First-principles data

formula; space group; case; functional; remark; net magnetic moment μ [μ_B/atom]
ZrNi2Ga; Fm-3m; on the lattice of TiNi2Ga; PBEsol; -; 0.00
cubic Ru3Al; Fm-3m, cubic; on the lattice of Cu3Al; PBE; -; 0.22
cubic VFe2In; Fm-3m, cubic; on the lattice of VFe2Al; LDA; -; 0.00
cubic TiCoAs; F-43m, cubic; on the lattice of TiCoSb; LDA; -; 0.00
hexagonal nickel(II) selenide (NiSe); P63/mmc, hexagonal; on the lattice of NiS; LDA; -; 0.00
trigonal AgNi; P-3m1, trigonal; -; LDA; doubtful; 0.27
cubic CoGa; Pm-3m, cubic; on the lattice of RuGa; PBEsol; -; 0.10
perovskite potassium vanadium trifluoride; -; -; PBE+U; not the ground state; 0.60
cubic FeAg3; Pm-3m, cubic; -; PBE; not the ground state; 0.74
FeSe2; Pnnm; on the lattice of FeTe2; r²SCAN; -; 0.84
cubic MoCoAgCu; F-43m, cubic; -; revPBE; -; 0.24
VZr2N3; I4/mmm; on the lattice of HfZr2N3; PBEsol; -; 0.24
tetragonal MoRhCo2; P4/mmm, tetragonal; -; PBE; -; 0.17
cubic CoNi3Al4; Im-3m, cubic; -; r²SCAN; -; 0.18
cubic Zr3V; Fm-3m, cubic; -; WC; -; 0.45
cubic VWSi; F-43m, cubic; -; PBE+rVV10L; -; 0.34
hexagonal IrSn; P63/mmc, hexagonal; on the lattice of AuSn; PBEsol; -; 0.01
TiNiGe; F-43m; on the lattice of TiNiSn; PBE; -; 0.00
AgCo2Ge; Fm-3m; on the lattice of LiCo2Ge; r²SCAN; doubtful; 0.32
VFe2Cd; Fm-3m; -; PBEsol; doubtful; 0.28
tetragonal TaCoNiAl; P4mm, tetragonal; on the lattice of TaRuNiAl; r²SCAN; -; 0.56
hexagonal CrPb2; P6222, hexagonal; -; PBEsol; -; 1.36
NiAl; P4/mmm; on the lattice of TiAl; PW91; -; 0.00
Ti2Mg; P63/mmc; on the lattice of Ti2Ga; PBE; doubtful; 0.16